Simulation summary

When a Zn atom (bonded to 4 O; 3.43 Å from the defect) at interstitial H (charge -1; as a hydroxyl; nearest metals Zn at 2.4 Å, Ga at 2.5 Å, In at 2.5 Å, In at 2.8 Å and Ga at 3.2 Å) in amorphous InGaZnO4 of low density (5.53 g/cm³) is calculated with HSE06 on r2SCAN geometries (remark: such values missed their lab check; a learned potential made the glass; metals trap two of the electrons, and in HSE06 such forms are almost never as stable as charge +1; includes a lasting rearrangement of the glass), the quadrupole coupling C_Q of ⁶⁷Zn is -21.1 MHz.